Calculated properties

Q: What does r²SCAN+rVV10//rev-vdW-DF2 give for Al(CH3)2Cl(ads) on (Al,Rh)-terminated RhAl(110) (Rh precoverage = 15.8 atoms/nm²) (surface cell area 1.01 nm²) (remark: the same calculation in rev-vdW-DF2 missed its lab check on clean surfaces; an adsorbed state may be short-lived; it may split as it lands)?
A: The adsorption energy, with more negative values meaning stronger binding is -2.83 eV and the shift in adsorption energy vs. the clean surface (positive if weaker) is -0.97 eV.

Q: What does LAK ΔSCF on r²SCAN geometries give for a Ga atom (neighbours O at 1.82, 1.84 and 1.87 Å; H at 1.53 Å; nearest metal Ga at 3.05 Å; 1.53 Å from the defect) at an O vacancy holding one H (charge -1; as H on metal; the missing O was bonded to 3 Ga; nearest metals Ga at 1.9 Å, Ga at 1.9 Å, Ga at 2.0 Å, Ga at 2.6 Å and Ga at 3.2 Å) in Ga2O3 in the amorphous phase (remark: not checked against measurements; a learned potential made the glass; metals trap two of the electrons; without the cell's charged background, about 0.2 eV higher per unit of positive charge)?
A: The Ga 2p core-level shift (CLS) from the mean Ga binding energy in the pristine film is 0.01 eV.

Task: estimate the r²SCAN ΔSCF on r²SCAN+rVV10 geometries result for a surface O atom (bonded to 3 La, and to Hf of the adsorbate; 0.2 Å above the adsorbate-free surface's top heavy atom) beside intact adsorbed Hf(NMe2)4 on hexagonal La2O3 with a bare (0001) surface (coverage = 0.83/nm2) (remark: its lab check passed, but had no case like this; the substrate's O line converged slowly; a little less sure, as it converged slowly).
Answer: E_B(O 1s) − E_B(substrate O 1s) 0.67 eV and final-state component of the O 1s CLS (referenced to the substrate line) 0.16 eV

Task: estimate the HISS result for an O vacancy with 2 N in place of 2 O beside it near the interface of amorphous Al2O3 on amorphous InGaZnO4 (6.4 Å into the amorphous InGaZnO4 from interface 1) (remark: one site in one model; shallow levels aren't counted; a nearby site is lower; a lower state of another sort isn't counted; includes a wider rearrangement of the stack; a more oxidized form may be more stable).
Answer: equilibrium charge state for E_F = E_VBM of a-InGaZnO4 6 e

Task: estimate the transition-state theory on RPBE with r²SCAN+rVV10's prefactor result for a single Au atom adsorbed on Ta(110) at a biaxial strain of −1.5% (remark: not checked against measurements).
Answer: single-path hopping rate in the most favourable direction at 25 °C 1.4e+06 s⁻¹, single-path hopping rate in the most favourable direction at 100 °C 2e+07 s⁻¹, single-path hopping rate in the most favourable direction at 250 °C 4.3e+08 s⁻¹ and single-path hopping rate in the most favourable direction at 400 °C 2.3e+09 s⁻¹

Q: What does r2SCAN meta-GGA give for a Ga atom (bonded to 4 O; 3.23 Å from the defect) at an O vacancy (charge +2; the missing O was bonded to 2 Ga and 2 Zn; nearest metals Ga at 2.2 Å, Zn at 2.4 Å, Ga at 2.4 Å, Zn at 2.7 Å and Zn at 2.8 Å) in Ga-Zn-O in the amorphous phase (Ga:Zn at. ratio 2:1) (remark: such values missed their lab check; a learned potential made the glass)?
A: The ⁷¹Ga C_Q is 17.1 MHz and the electric-field-gradient (EFG) asymmetry η is 0.22.

Q: What does HSE06 on r²SCAN geometries give for an In atom (bonded to 6 O; 2.77 Å from the defect) at interstitial H (charge +1; as a hydroxyl; nearest metals Zn at 2.4 Å, In at 2.7 Å, In at 2.7 Å, In at 2.8 Å and Zn at 2.9 Å) in amorphous In-Ga-Zn oxide (In:Ga:Zn = 2:1:2) (remark: such values missed their lab check, which had only other elements; a learned potential made the glass)?
A: The indium-115 quadrupolar coupling C_Q is -339 MHz.

Q: What does r2SCAN meta-GGA give for S on N's site in wurtzite GaN (space group P63mc) (charge +1, C3v symmetry, local vibrational mode: the highest of 2, in a phonon gap)?
A: The kinetic energy distribution (KED) fraction for the S atom in the defect is 0.77, the fraction of the mode's kinetic energy on a Ga atom 2.26 Å from the defect's S atom is 0.11, the fraction of the mode's kinetic energy on a Ga atom 2.25 Å from the defect's S atom is 0.06 and the polar angle θ of the displacement relative to c (defect S) is 16 degrees.

Task: estimate the result of a mean-field microkinetic model on r²SCAN+rVV10//rev-vdW-DF2 (worse than guessing on published processes) for thermal ALD of Mo on Mo(111) from Mo(C6H6)2, then O3 (doses: 10 Pa for 2 s then 100 Pa for 10 s, with 5 s purges) (remark: this model missed its lab check; the growth of metal is probably false, as such processes give oxides; the model has no sink for the precursor's carbon, so any that stays limits growth; no sign that the precursor is stable; saturation is unsure, as dense layers rebuild the surface).
Answer: ALD process window, max. temperature (50–400 °C scanned) 400 °C

Task: estimate the LAK on r²SCAN geometries result for an In atom (bonded to 6 O at 2.08 to 2.62 Å) in amorphous In-Ga-Zn-O (In:Ga:Zn = 4:1:1) (non-defective cell, melt-quench realization 7) (remark: such values missed their lab check, which had only other elements; a learned potential made the glass).
Answer: indium-115 quadrupolar coupling C_Q -250 MHz

Q: What does HSE06 hybrid DFT give for a defect pair of a N substitutional on O and Cu at an interstitial site in alpha-alumina (charge +1, spin 1/2, about C1 symmetry, nucleus: O with 4 Al at 1.89 to 2.06 Å and 1 Cu at 2.03 Å, 2.03 Å from the atom with the most spin)?
A: The atomic p spin population ρ_p (PAW sphere) is 0.033 electrons.

Task: estimate the r²SCAN+rVV10 on rescaled r²SCAN geometries result for I bound to the Ir vacancy in orthorhombic iridium monosilicide (space group Pnma) (remark: not checked against measurements; the lowest interstitial has a host atom off its site, which may take a high barrier to reach; the small cell strains the interstitial, raising its energy).
Answer: log10 of the vacancy-to-host-atom ratio at which half of the iodine is trapped at 100 °C -29.1, log10 of the vacancy-to-host-atom ratio at which half of the iodine is trapped at 400 °C -16.1 and log10 of the vacancy-to-host-atom ratio at which half of the iodine is trapped at 800 °C -10.1

Q: What does ωB97M(2) with measured sublimation enthalpies give for the reaction 1/3 [CuCl]3(g) + 1/2 H2O(g) → Cu(s) + 1/4 O2(g) + HCl(g) (remark: the same calculation in ωB97M-V missed its lab check)?
A: The enthalpy change of the reaction at 298 K is 1.34 eV.

Task: estimate the r²SCAN + harmonic transition-state theory result for I_i diffusion in tetragonal TiAlN2 (space group I4_1/amd) (in its stable configuration I displaces N and occupies its site, in the direction of fastest diffusion, which lies in the (001) plane) (remark: not checked against measurements; the small cell strains the interstitial, raising its energy; the small cell strains the saddle, raising its energy; one saddle of the network is mostly a move of host atoms, with an assumed prefactor; a lower path may have been missed; most of the impurity would be trapped at vacancies, so a measured diffusivity would be lower; reaching this path from the most stable site may cost more).
Answer: log10 diffusivity (m²/s, T = 100 °C) -61.7, log10 diffusivity (m²/s, T = 400 °C) -37.5, log10 diffusivity (m²/s, T = 800 °C) -26.3, effective activation energy of diffusivity, −k_B d(ln D)/d(1/T), at 400 °C 4.02 eV and log10 of the diffusion pre-exponential factor D_0 (m²/s) at 400 °C -7.4

Q: What does rev-vdW-DF2 give for the band of the Ga-O stretch of O bonded to Ga and Si (one mode per cell) at the reacting site after the step O-SiH2(NEt2)* + H2O → O-SiH2(OH)* + HNEt2 (earlier: SiH2(NEt2)2 binds at O-H and loses NEt2 as HNEt2) on a-InGaZnO4 surface at a coverage of 6.9 OH/nm² (cell area 1.2 nm²) (remark: not checked against measurements; one small patch, and a learned potential made the glass; the product may have lower forms)?
A: The integrated IR absorption intensity per cell, polarised along the surface normal is 5.2 km/mol.

Task: estimate the ωB97M-V//r²SCAN+rVV10 result for the ligand transfer O* + SOF2 → O-SOF* + F*, which hands F to a top In atom (originally bonded to 5 O) on clean In2O3(111), bixbyite (D5_3) structure (1.78 nm² surface cell) (remark: not checked against measurements; a ligand has nearly transferred in the adsorbed state).
Answer: pre-reaction adsorption energy, negative for a bound state -1.14 eV